Compound, Symmetry, Functional, Result
Ti4Ni4Ge7, I4/mmm, r²SCAN, distance between the nearest nickel and germanium atoms 2.39 angstrom; closest Ge–Ge contact distance 2.47 angstrom; distance between the nearest titanium and germanium atoms 2.56 angstrom
Eu2(AsO4)(CO3), P-1, r²SCAN, enthalpy of formation -2.4 eV atom⁻¹